When a Zn atom (bonded to 4 O; 2.42 Å from the defect) at interstitial H (charge -1; as a hydroxyl; nearest metals Zn at 2.4 Å, Zn at 2.4 Å, Zn at 2.4 Å, Ga at 2.9 Å and Zn at 2.9 Å) in amorphous Ga-Zn-O with Ga:Zn = 1:5 is calculated with LAK on r2SCAN geometries (remark: such values missed their lab check; a learned potential made the glass; metals trap two of the electrons, and in HSE06 such forms are almost never as stable as charge +1; the sign means little, as η is near 1), the quadrupole coupling C_Q of ⁶⁷Zn is -17.2 MHz.
When the etch step (*Ge)2(*GeF)SiF + HF(g) → (*Ge)(*GeF)SiF2 + *GeH (HF breaking the Si-Ge back bond) on F-terminated Si₀.₅Ge₀.₅(100)-(2×1) with one F per dimer atom (at the Si that starts bonded to F at 1.59, Ge at 2.38, Ge at 2.38 and Ge at 2.46 Å, whose 2.38 Å bond breaks, 1.22 nm² cell) is calculated with r2SCAN+rVV10 (remark: its k-points omit Γ, so the gap may be too wide; one random arrangement of the alloy), the highest occupied level of the slab (before the step, relative to vacuum) is -7.05 eV and the lowest unoccupied level of the slab (before the step, relative to vacuum) is -5.64 eV.
When the second intermediate in the aqueous cleavage of the Si-Si bond of SiH(GeH3)2-SiH3 (a cluster model of SiGe) by HF2⁻ (3 further explicit waters, etchant at 1 mol/L, associative path; at this point: with the bond broken and a new group on the center) is calculated with ωB97M-V/SMD//B3LYP-D4, the Si-Si Wiberg bond order (bond to the leaving group) is 0.06, the intrinsic atomic orbital charge on the central Si is 0.74 e, the intrinsic atomic orbital charge on the leaving Si is -0.23 e and the Si-F Wiberg bond order (new bond) is 0.54.
We ran ωB97X-D3(BJ) on gaseous Mo(EtCp)H2⁺ (triplet, rearranged, cation of: (ethylcyclopentadienyl)dihydridomolybdenum) and found that its Hirshfeld charge on the Mo atom is 0.60 e and its Hirshfeld spin population on the Mo atom is 1.79.
We ran HISS on a near-interface O vacancy with 2 N substituting for 2 adjacent O in model 2 of a-SiO₂ on a-InGaZnO₄ (3.2 Å into the amorphous InGaZnO4 from interface 1) (remark: one site in one model; a nearby site is lower; a lower state of another sort isn't counted; a lower structure may be missing; the defect moves or rebonds away from this site; includes a wider rearrangement of the stack; an unsure charge correction; not checked against measurements) and found that its passivation reaction energy (negative if exothermic) exchanging atoms with N2 molecules and O2 molecules (Fermi level at mid-gap of amorphous InGaZnO4) is 2.94 eV.
We ran r2SCAN on r2SCAN+rVV10 geometries on a surface Ti atom (bonded to 5 N, and to N of the adsorbate; 0.2 Å below the adsorbate-free surface's top heavy atom) beside reacted trisilylamine (rearranged) on bare, unpassivated (100) TiN (coverage 0.86 per nm²) (remark: other products may be lower) and found that its Bader charge of Ti (ground state) is 1.82 e and its Bader charge of Ti (with the core hole, counting its charge) is 1.44 e.
We ran DD-RSH-CAM on the Cuᵢ defect in α-Al₂O₃ [R3̄c] (remark: a further charge may be stable; a lower state may be missing; the carriers may be the host's own; this method missed its lab check) and found that its highest stable charge is 3 e and its lowest stable charge is -1 e.
When cyclo[CH2CH2CH2CH2CHCH] adsorbed on Al-terminated γ-TiAl(110) is calculated with r2SCAN+rVV10//rev-vdW-DF2 (remark: the same calculation in rev-vdW-DF2 missed its lab check; the slab's lower magnetic state isn't used), the adsorption energy (negative if bound) is -0.59 eV and the formation energy (against CH4(g) and H2(g)) is 5.32 eV.
We ran rev-vdW-DF2 on SiF₂CH₃* on Si-terminated NiSi₂(111) and found that its net Bader charge on the adsorbate is -0.02 e, its work function change on adsorption (one adsorbate per 1.15 nm²) is 0.03 eV and its highest harmonic wavenumber of the adsorbate is 3029 cm-1.
When the Hᵢ–v_{Ti} center in rutile TiO₂ [P4₂/mnm] (charge -3, atom: O with 2 Ti at 1.80 to 1.81 Å, 2.1 Å from the defect) is calculated with r²SCAN, the Bader charge of O (ground state) is -1.03 e and the change in the Bader charge of O (from the perfect crystal) is 0.14 e.
When interstitial H near the interface of SiO₂ with the polar 4H-SiC faces, (0001) and (000-1) (1.0 Å into the 4H-SiC from interface 1, the Si face, (0001), of 4H-SiC against SiO2, bonded to 1 C + 1 Si at charge +1, bonded to 3 Si at charge -1) is calculated with HSE (remark: one site in one model; a metastable level; its depth differs with its charge; this method missed its lab check), the transition level above valence band of 4H-SiC (0/-1) is 1.26 eV, the transition level below conduction band of 4H-SiC (0/-1) is 1.87 eV, the transition level above valence band of amorphous SiO2 (0/-1) is 3.44 eV and the transition level below conduction band of amorphous SiO2 (0/-1) is 4.04 eV.
When the band of the umbrella of CH3 bonded to Si (one mode per cell) at the reacting site after the step O-H* + SiMe2(NMe2)2 → O-SiMe(NMe2)2* + CH4 on α-cristobalite SiO2(101) with 4.9 single silanols per nm² (1.6 nm² cell) is calculated with GGA-PBEsol (remark: such values missed their lab check in r2SCAN+rVV10; the product may have lower forms), the harmonic wavenumber is 1223 cm-1.
We ran transition-state theory on r2SCAN+rVV10 on the reaction Si-Si + H2 → Si-H + H-Si of one molecule with one Si-Si bond in a-Si:H with C_H = 10 at.% (simulation cell: H₁₂Si₁₀₈) (at one 2.37 Å bond picked for a low transition state, with the attacked Si bonded to 4 Si, and the leaving Si to 4 Si at angles of 84°, 121° and 131° to the bond) (remark: not checked against measurements; a learned potential made the glass; other bonds change too; some cells of the glass have a lower form; the highest of 2 saddles; a higher saddle may lie on the way; no tunnelling or back reaction) and found that its log10 of the rate per bond in s⁻¹ (in equilibrium with the gas at 1 bar, 400 °C) is -1.3 and its log10 of the rate per bond in s⁻¹ (in equilibrium with the gas at 1 bar, 900 °C) is 2.1.
When an In atom (bonded to 6 O at 2.07 to 2.59 Å) in amorphous In-Ga-Zn oxide (In:Ga:Zn = 2:2:1) (defect-free, quenched sample 2) is calculated with HSE06 on r2SCAN geometries (remark: such values missed their lab check, which had only other elements; a learned potential made the glass), the quadrupole coupling C_Q of ¹¹⁵In is 265 MHz.
When a Mo atom (in Cl3MoO; bonded to O and 3 Cl, and to 3 Cu of the surface) of reacted MoOCl4 (split into Cl3MoO (on Cu) and Cl (on Cu)) on pristine Cu(111) (coverage 1.14 per nm²) is calculated with RPBE ΔSCF on r2SCAN+rVV10 geometries (remark: not checked against measurements; other products may be lower; less sure for a transition metal in a compound), the core-level Mo 3d5/2 binding-energy shift (relative to Mo bonded to O and 4 Cl in gaseous MoOCl4, after adding the adsorbate-free surface's work function) is -6.02 eV.
We ran r²SCAN on an O atom (bonded to 2 In and 1 Ga; 3.73 Å from the defect) at an O vacancy holding one H (charge -1; as H on metal; the missing O was bonded to 3 In and 1 Ga; nearest metals Ga at 1.7 Å, In at 1.8 Å, In at 2.5 Å, Ga at 3.6 Å and Ga at 3.7 Å) in amorphous In-Ga-O with In:Ga = 1:1 (remark: not checked against measurements; a learned potential made the glass; metals trap two of the electrons, and in HSE06 such forms are almost never as stable as charge +1; without the cell's charged background, about 0.2 eV higher per unit of positive charge; with the core hole its sign may differ) and found that its initial-state O 1s binding-energy shift (relative to its element's mean in the defect-free film) is -0.18 eV and its initial-state O 1s binding-energy shift (relative to the same atom without the defect) is -0.41 eV.
We ran r2SCAN + one-dimensional multiphonon theory with HSE06 coupling on the Hg_{Ga} defect in β-Ga₂O₃ [C2/m] (on the Ga site with 6 O neighbours at a mean 2.00 Å, net spin 1 μB at charge 0 and 0 μB at charge -1) (remark: the host also self-traps holes; from an extrapolated curve; other routes probably dominate; near or past the s-wave limit, so it only shows fast capture; such values missed their lab check badly, and real capture can be far faster) and found that its direct multiphonon capture cross-section at 300 K (hole capture at charge -1) is 3.9e-14 cm².
When LiTl [Pm-3m] (r2SCAN structure) is calculated with HSE, the ballistic conductance per area (across the (001) plane) is 0.773 ×10¹⁵ S/m², the ballistic conductance per area (across the (110) plane) is 0.864 ×10¹⁵ S/m² and the ballistic conductance per area (across the (111) plane) is 0.923 ×10¹⁵ S/m².
We ran r²SCAN on Gd- and F-doped o-ZrO₂ (Pca2₁), Gd on 3.12% of cation sites and F on 1.56% of anion sites (stress-free, one quasi-random Zr31GdO63F cell, uniform polarization reversal through the tetragonal structure) (remark: not checked against measurements) and found that its switching barrier is 39.6 meV per formula unit, its energy of the reversed state relative to the start, with the dopants left in place is 2.7 meV per formula unit and its spontaneous polarization (half the charge switched along c) is 49.7 μC/cm².
When the reaction Mo(C6H6)* → Mo* + C6H6* on Mo(110) precovered with 4.5 CN per nm² (1.12 nm² cell) is calculated with optB88-vdW//rev-vdW-DF2 (remark: the same calculation in rev-vdW-DF2 missed its lab check on clean surfaces' barriers; the layer rearranges into a higher form than its reference, and a lower one may exist; the clean surface was searched harder than the layer; only an estimate, as no saddle converged; it binds differently on the clean surface), the energy of the transition state less that on the clean surface, both relative to the gas is 1.66 eV.
When Al₅Mo [R3̄c] ((10-11) top surface, current along [-12-10], single crystal with fully diffuse surfaces) is calculated with r2SCAN + a Boltzmann size-effect model (remark: not checked against measurements; its bulk resistivity comes from a calculation that missed its lab check), the thin-film resistivity at 295 K (5 nm thick) is 44.5 μΩ cm, the thin-film resistivity at 295 K (10 nm thick) is 32.7 μΩ cm and the thin-film resistivity at 295 K (20 nm thick) is 26.4 μΩ cm.
We ran r²SCAN on an O atom (neighbours Ga at 1.86 Å (which has 4 O), Zn at 2.05 Å (4 O), Zn at 2.10 Å (5 O), Ga at 2.14 Å (5 O); 5.52 Å from the defect) at an O vacancy holding one H (charge 0; as H on metal; the missing O was bonded to 2 Ga; nearest metals Ga at 1.8 Å, Ga at 2.5 Å, Zn at 2.7 Å, Ga at 2.8 Å and Zn at 3.0 Å) in amorphous In-Ga-Zn oxide (In:Ga:Zn = 1:4:1) (remark: a learned potential made the glass; this form is never the stable one in HSE06) and found that its net s spin on the atom (in its PAW sphere) is 0.007 electrons and its net p spin on the atom (in its PAW sphere) is 0.070 electrons.
We ran PBE0-D3(BJ)/SMD//B3LYP-D4 on the aqueous In–As oxidation reaction between H₂O₂ and the InCl₂(H₂O)–AsH₂ molecular cluster model of InAs (3 further explicit waters, etchant at 1 mol/L, multistep oxidation) (remark: this method missed its lab check; the change with temperature is unreliable; B3LYP-D4 and ωB97M-V disagree, so the saddle may be misplaced; the metal has fewer neighbors than in many solids, so may react far more easily than its film; the metal may hold too few waters; ωB97M-V's barriers on metals are below measured ones) and found that its log10 of the Eyring rate per bond in s⁻¹ (80 °C, 1 mol/L of etchant) is -1.6.
We ran RPBE//rev-vdW-DF2 on the CH₂CHCCH + O → CHCHCCH + OH reaction with all species adsorbed on Ru(101̄5) (remark: not checked against measurements) and found that its reaction energy (each species adsorbed separately) is 0.27 eV.